First-principles data

Calculations on the reaction O-InMe2* + MeNH2 → O-InMe(NHMe)* + CH4 (co-reactant's ligand exchange; following O-H* + InMe3 → O-InMe2* + CH4; the grafted In is bonded to one O and one OH of the surface) on SiO2(101) (α-cristobalite, 4.9 single silanols/nm²) (simulation cell of area 1.63 nm²) with rev-vdW-DF2//r2SCAN+rVV10 (remark: not checked against measurements; includes a rearrangement of the surface) yield an E(pre-reaction complex) − E(surface) − E(gas-phase reactant) of -0.99 eV.